[RPBE ΔSCF on r2SCAN+rVV10 geometries] adsorbate-free Co (0001) facet, B atom (in B2H5; bonded to 3 H and B, and to 3 Co of the surface) of the adsorbed product of the step B2H6 → H* + B2H5* (B2H6 dissociates at its B-H bond), coverage 1.19 per nm² (remark: its lab check passed, but had no case like this; the product may have lower forms): B 1s core-level binding energy (CLBE, Fermi-level reference, aligned to one measured peak) = 189.90 eV
[r²SCAN] Nb4N3 (space group I4/mmm), one Cl atom captured by the Nb monovacancy, the lowest of the inequivalent Nb sites, Cl next to 5 Nb and 8 N (remark: rough, from a coarse k-mesh): trace of the relaxation volume tensor = 6.3 Å3
[rev-vdW-DF2] SiBr2I* dissociation into SiBr2* + I* on ScSi(010) (Sc/Si termination, c < a < b setting) (remark: this method missed its lab check; the saddle is mainly another motion than the bond's breaking; further bonds break past the saddle): activation energy (Ea) relative to the adsorbed reactant state = 0.12 eV
[r2SCAN ΔSCF] a-GaZnO (Ga:Zn = 1:1), Ga atom (with a share of the trapped electrons; neighbours O at 1.84, 1.89 and 1.94 Å; nearest metal Ga at 2.47 Å; 4.33 Å from the defect) at interstitial H (charge -1; as a hydroxyl; nearest metals Zn at 2.4 Å, Zn at 2.5 Å, Ga at 2.6 Å, Zn at 2.7 Å and Ga at 2.9 Å) (remark: not checked against measurements; a learned potential made the glass; metals trap two of the electrons; without the cell's charged background, about 0.2 eV higher per unit of positive charge): Ga 2p BE shift vs. mean Ga BE of the defect-free film = -0.69 eV
[r2SCAN with semicore states] a-GaZnO (Ga:Zn = 2:1), O atom (bonded to 1 Ga and 3 Zn at 1.93 to 2.09 Å), defect-free, quenched sample 8 (remark: such values missed their lab check; a learned potential made the glass): ¹⁷O quadrupolar coupling constant C_Q = -1.41 MHz
[RPBE on r2SCAN+rVV10 geometries] single Zr atom on suspended single-layer 1T-HfSe2 with one V_Se in the top face (remark: the same calculation in r2SCAN+rVV10 missed its lab check; a site away from the opening is lower): adsorption energy at the most stable site, relative to the isolated atom (positive = bound) = 4.52 eV, energy relative to an adatom on the pristine sheet at its deepest site = -0.13 eV
[r2SCAN+rVV10//rev-vdW-DF2] CH3OH* decomposition to CH2OH* + H* over Ru(10-15) in the presence of coadsorbed ethylcyclopentadienyl (EtCp) at 1.8 nm⁻², 1.69 nm² cell (remark: the same calculation in rev-vdW-DF2 missed its lab check on clean surfaces' barriers; any barrier to entering the layer is left out): apparent activation energy relative to the gas-phase reactant = -0.31 eV
[HSE06-D3(BJ)//r2SCAN+rVV10 with a ωB97M-V cluster correction] 4H-SiC(0001) slab whose top-layer Si atoms are each capped with a single H, etch step (*C)3Si• + CH3F(g) → (*C)3SiF + CH3(g) (the dangling bond taking F from CH3F), 0.98 nm² cell (remark: not checked against measurements; on the hexagonally stacked one of this polytype's two terraces): E_ads of the reactant (negative if bound) = -0.11 eV, ΔE_rxn with reactants and products at infinite separation = -1.89 eV, reaction energy from separated reactants to adsorbed products = -2.02 eV, desorption energy of the gas-phase product = 0.13 eV